SrCaZnP2 (Cmc21); r2SCAN; elastic constant (C44) 33.4 GPa; elastic constant (C55) 44.3 GPa; elastic constant (C66) 49.4 GPa
trigonal Tl$_{3}$ScB$_{2}$O$_{6}$ (P-3m1); r2SCAN; field gradient Vzz (Sc) 0.36 ×10²¹ V/m²; field gradient's asymmetry (Sc) 0.00; quadrupole coupling size (Sc) 1.94 MHz; highest NQR line (Sc) 0.415 MHz; field gradient Vzz (B) 2.68 ×10²¹ V/m²; field gradient's asymmetry (B) 0.00
tetragonal InNi$_{2}$Mg (P4/mmm); r2SCAN; volume 14 Å³ per atom
Mg2Ga4Al (I4/mmm); r2SCAN; interband ε2 (3 eV) 22; interband ε2 (5 eV) 3.4